rhombohedral ZnGeAs2 [R3m]
functional: r2SCAN
remark: doubtful
directionally averaged bare plasma frequency: 1.585 eV
intraband plasma frequency ω_p (E ∥ ab): 1.723 eV

tetragonal AuRhCu2 [P4/mmm]
functional: PBEsol
remark: doubtful
directionally averaged bare plasma frequency: 4.963 eV
intraband plasma frequency ω_p (E ∥ ab): 4.863 eV

tetragonal ZrAuGe2 [P4/mmm]
functional: PBEsol
directionally averaged bare plasma frequency: 6.038 eV
intraband plasma frequency ω_p (E ∥ ab): 6.017 eV
c-axis unscreened plasma energy: 6.078 eV
direction-averaged ρλ: 11.95 10⁻¹⁶ Ω m²
basal-plane ρλ: 12.25 10⁻¹⁶ Ω m²
ρλ along the c-axis: 11.39 10⁻¹⁶ Ω m²

tetragonal Sr2CaInC [P4/mmm]
functional: PBEsol
directionally averaged bare plasma frequency: 2.454 eV
intraband plasma frequency ω_p (E ∥ ab): 2.483 eV
c-axis unscreened plasma energy: 2.394 eV
direction-averaged ρλ: 15.90 10⁻¹⁶ Ω m²
basal-plane ρλ: 15.61 10⁻¹⁶ Ω m²
ρλ along the c-axis: 16.50 10⁻¹⁶ Ω m²

cubic NbRuMo2 [F-43m]
functional: PBEsol
directionally averaged bare plasma frequency: 5.234 eV
direction-averaged ρλ: 8.117 10⁻¹⁶ Ω m²
ν_H: 0.331
polycrystalline longitudinal elastic wave velocity v_l: 6.207 km/s
transverse elastic wave velocity in the polycrystal: 3.120 km/s
θ_D from the mean sound velocity: 419.2 K

cubic Ba4Ag [Pm-3m]
functional: PBEsol
directionally averaged bare plasma frequency: 1.932 eV
direction-averaged ρλ: 46.26 10⁻¹⁶ Ω m²
ν_H: 0.275
polycrystalline longitudinal elastic wave velocity v_l: 2.426 km/s
transverse elastic wave velocity in the polycrystal: 1.352 km/s
θ_D from the mean sound velocity: 118.1 K

In2GaNSb2 [P3m1], +3% biaxial strain in the (11-20) plane, other dimensions held
functional: r2SCAN
directionally averaged bare plasma frequency: 1.897 eV
direction-averaged ρλ: 74.60 10⁻¹⁶ Ω m²
elastic strain energy: 17.77 meV atom⁻¹
half-trace of the in-plane stress tensor (compression negative): 3.323 GPa

hexagonal LaIrZn [P-6m2]
functional: PBEsol
directionally averaged bare plasma frequency: 3.332 eV
intraband plasma frequency ω_p (E ∥ ab): 3.595 eV
c-axis unscreened plasma energy: 2.729 eV
direction-averaged ρλ: 21.85 10⁻¹⁶ Ω m²
basal-plane ρλ: 19.04 10⁻¹⁶ Ω m²
ρλ along the c-axis: 30.98 10⁻¹⁶ Ω m²

cubic SrLaAgSn [F-43m]
functional: PBEsol
remark: doubtful
directionally averaged bare plasma frequency: 2.203 eV
direction-averaged ρλ: 50.01 10⁻¹⁶ Ω m²

trigonal PtCuAl [P-3m1]
functional: PBEsol
directionally averaged bare plasma frequency: 7.527 eV
intraband plasma frequency ω_p (E ∥ ab): 7.654 eV
c-axis unscreened plasma energy: 7.267 eV
direction-averaged ρλ: 8.530 10⁻¹⁶ Ω m²
basal-plane ρλ: 8.188 10⁻¹⁶ Ω m²
ρλ along the c-axis: 9.307 10⁻¹⁶ Ω m²

orthorhombic RhNiCu2 [Pmm2]
functional: PBEsol
directionally averaged bare plasma frequency: 4.821 eV
direction-averaged ρλ: 7.199 10⁻¹⁶ Ω m²
ν_H: 0.333
polycrystalline longitudinal elastic wave velocity v_l: 5.411 km/s
transverse elastic wave velocity in the polycrystal: 2.711 km/s
θ_D from the mean sound velocity: 398.0 K

hexagonal SrAu5 [P6/mmm]
functional: PBEsol
directionally averaged bare plasma frequency: 5.817 eV
intraband plasma frequency ω_p (E ∥ ab): 4.668 eV
c-axis unscreened plasma energy: 7.611 eV
direction-averaged ρλ: 14.21 10⁻¹⁶ Ω m²
basal-plane ρλ: 20.38 10⁻¹⁶ Ω m²
ρλ along the c-axis: 8.852 10⁻¹⁶ Ω m²

CdLaY [Cmcm]
functional: PBEsol
remark: doubtful
directionally averaged bare plasma frequency: 2.759 eV
direction-averaged ρλ: 22.27 10⁻¹⁶ Ω m²

tetragonal YTaAl [P4/nmm]
functional: PBEsol
directionally averaged bare plasma frequency: 3.455 eV
intraband plasma frequency ω_p (E ∥ ab): 3.982 eV
c-axis unscreened plasma energy: 2.024 eV
direction-averaged ρλ: 17.27 10⁻¹⁶ Ω m²
basal-plane ρλ: 13.44 10⁻¹⁶ Ω m²
ρλ along the c-axis: 40.15 10⁻¹⁶ Ω m²

In2GaTe2Se [P-3m1], +1.5% biaxial strain in the (11-20) plane
functional: PBEsol
directionally averaged bare plasma frequency: 6.293 eV
direction-averaged ρλ: 12.13 10⁻¹⁶ Ω m²
elastic strain energy: 2.549 meV atom⁻¹
half-trace of the in-plane stress tensor (compression negative): 1.193 GPa

cubic Sr4As [Pm-3m], lattice fixed to that of Ba4As
functional: r2SCAN
directionally averaged bare plasma frequency: 1.699 eV
direction-averaged ρλ: 33.11 10⁻¹⁶ Ω m²

hexagonal ordered Hf0.5Ti0.5B2 [P6/mmm], 1/1 superlattice
functional: r2SCAN
directionally averaged bare plasma frequency: 4.149 eV
intraband plasma frequency ω_p (E ∥ ab): 4.331 eV
c-axis unscreened plasma energy: 3.757 eV
direction-averaged ρλ: 22.09 10⁻¹⁶ Ω m²
basal-plane ρλ: 19.77 10⁻¹⁶ Ω m²
ρλ along the c-axis: 28.85 10⁻¹⁶ Ω m²

hexagonal TiAu5 [P-62m]
functional: r2SCAN
directionally averaged bare plasma frequency: 4.548 eV
intraband plasma frequency ω_p (E ∥ ab): 4.431 eV
c-axis unscreened plasma energy: 4.774 eV
direction-averaged ρλ: 11.44 10⁻¹⁶ Ω m²
basal-plane ρλ: 12.72 10⁻¹⁶ Ω m²
ρλ along the c-axis: 9.533 10⁻¹⁶ Ω m²

LaYSbC2 [I4mm]
functional: r2SCAN
directionally averaged bare plasma frequency: 4.870 eV
intraband plasma frequency ω_p (E ∥ ab): 5.900 eV
c-axis unscreened plasma energy: 1.243 eV
direction-averaged ρλ: 15.85 10⁻¹⁶ Ω m²
basal-plane ρλ: 10.83 10⁻¹⁶ Ω m²
ρλ along the c-axis: 217.2 10⁻¹⁶ Ω m²

cubic ZnCd2 [Fm-3m]
functional: AM05
directionally averaged bare plasma frequency: 8.720 eV
direction-averaged ρλ: 8.898 10⁻¹⁶ Ω m²

monoclinic LaCoAl [C2/m]
functional: PBEsol
remark: doubtful
directionally averaged bare plasma frequency: 2.961 eV

orthorhombic NiP2 [Pnnm]
functional: r2SCAN
remark: doubtful: two programs disagree under PBEsol
directionally averaged bare plasma frequency: 2.578 eV
direction-averaged ρλ: 36.36 10⁻¹⁶ Ω m²

cubic CuAg3 [Pm-3m]
functional: PBEsol
directionally averaged bare plasma frequency: 8.479 eV
direction-averaged ρλ: 8.620 10⁻¹⁶ Ω m²
ν_H: 0.361
polycrystalline longitudinal elastic wave velocity v_l: 4.157 km/s
transverse elastic wave velocity in the polycrystal: 1.936 km/s
θ_D from the mean sound velocity: 260.9 K

tetragonal TaPtRhZn [I-4m2]
functional: PBEsol
remark: doubtful
directionally averaged bare plasma frequency: 2.935 eV
intraband plasma frequency ω_p (E ∥ ab): 2.325 eV
direction-averaged ρλ: 26.74 10⁻¹⁶ Ω m²
basal-plane ρλ: 38.82 10⁻¹⁶ Ω m²

LuPdSi [P63/mmc]
functional: PBEsol
directionally averaged bare plasma frequency: 5.451 eV
intraband plasma frequency ω_p (E ∥ ab): 4.372 eV
c-axis unscreened plasma energy: 7.136 eV
direction-averaged ρλ: 11.24 10⁻¹⁶ Ω m²
basal-plane ρλ: 17.64 10⁻¹⁶ Ω m²
ρλ along the c-axis: 6.514 10⁻¹⁶ Ω m²

HfTiAl4 [F-43m]
functional: PBEsol
remark: doubtful
directionally averaged bare plasma frequency: 1.668 eV

TiMo5 [P-3m1]
functional: r2SCAN
directionally averaged bare plasma frequency: 6.743 eV
intraband plasma frequency ω_p (E ∥ ab): 6.930 eV
c-axis unscreened plasma energy: 6.353 eV
direction-averaged ρλ: 8.194 10⁻¹⁶ Ω m²
basal-plane ρλ: 7.902 10⁻¹⁶ Ω m²
ρλ along the c-axis: 8.847 10⁻¹⁶ Ω m²

cubic TiAgCu4 [F-43m]
functional: PBEsol
directionally averaged bare plasma frequency: 3.563 eV
direction-averaged ρλ: 10.31 10⁻¹⁶ Ω m²
ν_H: 0.305
polycrystalline longitudinal elastic wave velocity v_l: 5.369 km/s
transverse elastic wave velocity in the polycrystal: 2.845 km/s
θ_D from the mean sound velocity: 403.1 K

tetragonal Ag2CuIn [I4/mmm]
functional: PBEsol
directionally averaged bare plasma frequency: 8.600 eV
intraband plasma frequency ω_p (E ∥ ab): 8.593 eV
c-axis unscreened plasma energy: 8.614 eV
direction-averaged ρλ: 8.620 10⁻¹⁶ Ω m²
basal-plane ρλ: 8.555 10⁻¹⁶ Ω m²
ρλ along the c-axis: 8.752 10⁻¹⁶ Ω m²

orthorhombic RhCu2Al3 [Cmmm]
functional: PBEsol
remark: doubtful
directionally averaged bare plasma frequency: 5.474 eV

cubic Hf3TaN [Pm-3m]
functional: PBEsol
directionally averaged bare plasma frequency: 4.726 eV
direction-averaged ρλ: 11.52 10⁻¹⁶ Ω m²
ν_H: 0.259
polycrystalline longitudinal elastic wave velocity v_l: 4.745 km/s
transverse elastic wave velocity in the polycrystal: 2.705 km/s
θ_D from the mean sound velocity: 347.5 K

tetragonal BaYAu2 [P4/mmm], lattice fixed to that of BaCaAu2
functional: PBEsol
directionally averaged bare plasma frequency: 4.590 eV
intraband plasma frequency ω_p (E ∥ ab): 4.580 eV
c-axis unscreened plasma energy: 4.611 eV
direction-averaged ρλ: 12.90 10⁻¹⁶ Ω m²
basal-plane ρλ: 12.63 10⁻¹⁶ Ω m²
ρλ along the c-axis: 13.49 10⁻¹⁶ Ω m²